DFT results

4H-SiC, V_Si-P_Si associate, hexagonal and quasi-cubic Si sites, net spin 2 μB at charge +1 and 3 μB at charge 0, metastable configuration at charge +1 | HSE (remark: the same atoms are lower as another defect; may be a broken-symmetry spin state; the spin is unsure) | transition level above valence band (+1/0) 0.77 eV | transition level below conduction band (+1/0) 2.37 eV